DFT results

- amorphous Si3N4 with 4.3 NH2 and 4.3 NH per nm², reaction N-H* + Hf(NMe2)4 → N-Hf(NMe2)3* + HNMe2 (Hf(NMe2)4 = tetrakis(dimethylamido)hafnium) at a full inhibitor layer of butanal (bound by butanal → C4H8O*; 0.9 per nm²), 1.16 nm² cell, gas at 10 Pa: transition-state theory on optB88-vdW//r2SCAN+rVV10 (remark: not checked against measurements; its edge-sharing tetrahedra may be unusually reactive; one patch of a glass that a learned potential made; the slab has a lower form; with estimated vibrations) Arrhenius activation energy of the reaction from the adsorbed state (250 °C) 0.27 eV, log10 of the rate constant of the reaction from the adsorbed state in s⁻¹ (250 °C) 10.5, log10 of the reverse rate constant in s⁻¹ (250 °C) 11.9, log10 of the reaction probability per collision (250 °C) -2.2
- SiOCH modeled as methylated amorphous SiO₂ with 2.8 Si-CH₃ and 1.4 OH groups per nm², following O-H* + MoOF₄ → O-MoOF₃* + HF, reaction MoOF3* + H2 → MoHOF2* + HF, 1.45 nm² cell, gas at 10 Pa: transition-state theory on optB88-vdW//r2SCAN+rVV10 (remark: not checked against measurements; one patch of a glass that a learned potential made; the reference surface relaxed to a lower form; the slab may have a lower form) Arrhenius activation energy of the reaction from the adsorbed state (250 °C) 1.54 eV, log10 of the rate constant of the reaction from the adsorbed state in s⁻¹ (250 °C) -3.6, log10 of the reverse rate constant in s⁻¹ (250 °C) 6.0, Arrhenius activation energy of desorption of the gaseous product (250 °C) 0.54 eV, log10 of the rate constant of desorption of the gaseous product in s⁻¹ (250 °C) 10.5, log10 of the reaction probability per collision (250 °C) -17.3
- Si0.5Ge0.5(100), with OH on each dimer's Si and H on its Ge, on alternate sides of the row, reaction OH* + BuSH → SBu* + H2O (BuSH = butanethiol), 1.22 nm² cell, gas at 10 Pa: transition-state theory on optB88-vdW//r2SCAN+rVV10 (remark: r2SCAN+rVV10 missed its lab check on sticking probabilities; one random arrangement of the alloy; with estimated vibrations) Arrhenius activation energy of the reaction from the adsorbed state (250 °C) 1.34 eV, log10 of the rate constant of the reaction from the adsorbed state in s⁻¹ (250 °C) -1.3, log10 of the reverse rate constant in s⁻¹ (250 °C) 1.5, log10 of the reaction probability per collision (250 °C) -12.2
- amorphous HfO2 with 6.7 OH per nm², reaction O-H* + SiMe3(NHSiMe3) → O-SiMe3* + SiMe3(NH2) (SiMe3(NHSiMe3) = hexamethyldisilazane), 1.19 nm² cell, gas at 10 Pa: transition-state theory on ωB97M-V//r2SCAN+rVV10 (remark: r2SCAN+rVV10 missed its lab check on sticking probabilities; a lower path may exist; one patch of a glass that a learned potential made) Arrhenius activation energy of the reaction from the adsorbed state (250 °C) 1.02 eV, log10 of the rate constant of the reaction from the adsorbed state in s⁻¹ (250 °C) 1.7, log10 of the reverse rate constant in s⁻¹ (250 °C) -2.5, log10 of the reaction probability per collision (250 °C) -7.3
- bare Ru(0001), reaction Ru(tmm)(CO)3 → C7H5O3Ru* + H* (by C-H scission; Ru(tmm)(CO)3 = tricarbonyl(trimethylenemethane)ruthenium) at a full inhibitor layer of HCOOH (bound by HCOOH → CHO2* + ½ H2; 7.6 per nm²), less one molecule per cell,, 1.57 nm² cell, gas at 10 Pa: transition-state theory on optB88-vdW//r2SCAN+rVV10 (remark: not checked against measurements; an unconfirmed saddle; the inhibitors move aside, over an unknown barrier; with estimated vibrations) Arrhenius activation energy of the reaction from the adsorbed state (250 °C) 1.89 eV, log10 of the rate constant of the reaction from the adsorbed state in s⁻¹ (250 °C) -5.2, log10 of the reverse rate constant in s⁻¹ (250 °C) 11.2, log10 of the reaction probability per collision (250 °C) -15.6
- amorphous Al₂O₃ surface bearing 7.2 OH groups per nm², reaction [C2H5O]* + MoO2Cl2 → Cl* + [C2H5O]MoO2Cl at a full inhibitor layer of ethanol (bound by EtOH + OH* → C2H5O* + H2O; 5.4 per nm²), less one molecule per cell,, 1.11 nm² cell, gas at 10 Pa: transition-state theory on optB88-vdW//r2SCAN+rVV10 (remark: not checked against measurements; one patch of a glass that a learned potential made; the slab has a lower form; with estimated vibrations) Arrhenius activation energy of the reaction from the adsorbed state (400 °C) 0.54 eV, log10 of the rate constant of the reaction from the adsorbed state in s⁻¹ (400 °C) 9.4, log10 of the reverse rate constant in s⁻¹ (400 °C) 10.7, log10 of the reaction probability per collision (400 °C) -1.4
- bare (100) face of TiN, reaction MoO2Cl2 → MoO2Cl* + Cl* at a full inhibitor layer of 1-hexyne (bound by BuCCH → C6H9* + ½ H2; 5.6 per nm²), 1.78 nm² cell, gas at 10 Pa: transition-state theory on r2SCAN+rVV10 (remark: not checked against measurements; from a constrained structure, not a true saddle; the top may be a constrained point on the way into the layer; with estimated vibrations) Arrhenius activation energy of the reaction from the adsorbed state (400 °C) 0.53 eV, log10 of the prefactor of the reaction from the adsorbed state in s⁻¹ (400 °C) 12.2, log10 of the rate constant of the reaction from the adsorbed state in s⁻¹ (400 °C) 8.2, log10 of the reverse rate constant in s⁻¹ (400 °C) -7.1, log10 of the reaction probability per collision (400 °C) -5.4
- amorphous WO3 with 4.1 OH per nm² (a model of tungsten's native oxide), reaction Mo(CO)6 → Mo(CO)5* + CO, 1.46 nm² cell, gas at 10 Pa: transition-state theory on HSE06-D3(BJ)//r2SCAN+rVV10 (remark: r2SCAN+rVV10 missed its lab check on sticking probabilities; an approximate top, which may be no true saddle; one patch of a glass that a learned potential made) Arrhenius activation energy of the reaction from the adsorbed state (250 °C) 1.45 eV, log10 of the rate constant of the reaction from the adsorbed state in s⁻¹ (250 °C) -0.8, log10 of the reverse rate constant in s⁻¹ (250 °C) 8.4, log10 of the reaction probability per collision (250 °C) -11.0
- clean Cu(111), reaction HfCp(NMe2)3 → C11H22HfN3* + H* (by C-H scission; HfCp(NMe2)3 = (cyclopentadienyl)tris(dimethylamido)hafnium) at a full inhibitor layer of CF3COOH (bound by CF3COOH → C2O2F3* + ½ H2; 6.1 per nm²), less one molecule per cell,, 1.48 nm² cell, gas at 10 Pa: transition-state theory on rev-vdW-DF2//r2SCAN+rVV10 (remark: not checked against measurements; an unconfirmed saddle; the adsorbed precursor is ionized, so this holds only at about one per cell; the inhibitors move aside, over an unknown barrier; with estimated vibrations) Arrhenius activation energy of the reaction from the adsorbed state (250 °C) 0.98 eV, log10 of the rate constant of the reaction from the adsorbed state in s⁻¹ (250 °C) 3.3
- bare Mo(110), reaction MoO2(acac)2 → C10H13MoO6* + H* (by C-H scission; MoO2(acac)2 = bis(acetylacetonato)dioxomolybdenum) at a full inhibitor layer of butanethiol (bound by BuSH → C4H9S* + ½ H2; 5.9 per nm²), less one molecule per cell,, 1.54 nm² cell, gas at 10 Pa: transition-state theory on rev-vdW-DF2//r2SCAN+rVV10 (remark: not checked against measurements; an unconfirmed saddle; with estimated vibrations) Arrhenius activation energy of the reaction from the adsorbed state (250 °C) 1.44 eV, log10 of the rate constant of the reaction from the adsorbed state in s⁻¹ (250 °C) -4.4, log10 of the reaction probability per collision (250 °C) -17.6
- clean W(110), reaction [C4H10O3P]H* + Mo(NtBu)2(NMe2)2 → [C4H10O3P]Mo(NtBu)2(NMe2)* + HNMe2 (Mo(NtBu)2(NMe2)2 = bis(tert-butylimido)bis(dimethylamido)molybdenum) at a full inhibitor layer of butylphosphonic acid (bound by BuPO3H2 → PC4H10O3* + ½ H2; 5.4 per nm²), 1.48 nm² cell, gas at 10 Pa: transition-state theory on rev-vdW-DF2//r2SCAN+rVV10 (remark: not checked against measurements; from a constrained structure, not a true saddle; with estimated vibrations) Arrhenius activation energy of the reaction from the adsorbed state (250 °C) 5.63 eV, log10 of the rate constant of the reaction from the adsorbed state in s⁻¹ (250 °C) -45.0, log10 of the reaction probability per collision (250 °C) -59.8